Formula & System & Theory & Distance from the Nb atom to its nearest neighbour, O (charge +1) [Å] & Displacement of the Nb atom from the lattice site (charge +1) [Å] & Distance from the Nb atom to its nearest neighbour, O (charge 0) [Å] & Displacement of the Nb atom from the lattice site (charge 0) [Å] & Distance from the Nb atom to its nearest neighbour, O (charge -2) [Å] & Displacement of the Nb atom from the lattice site (charge -2) [Å] \\
\hline
MgAl$_2$O$_4$ spinel & Nb dopant on a Mg site & r2SCAN & 2.02 & 0.01 & 2.00 & 0.31 & 2.00 & 0.43 \\